DFT results

A substitutional tin impurity at the manganese site in monoclinic manganese thiophosphate (C2/m, #12) (1 in 6) was studied in r2SCAN+rVV10, where its net μ_spin per cell equals 5.001 Bohr magnetons and its largest atomic spin magnetic moment equals 4.403 Bohr magnetons.